First-principles data

## La8As5P (space group I-4), neutral La vacancy (3-fold site), 28-atom supercell
LAK results
average DOS within approximately ±0.4 eV of the Fermi level: 0.754 states/eV per atom

## Ga2HgSe2Te2 (space group C2)
r²SCAN results
calculated electronic band gap: 1.03 eV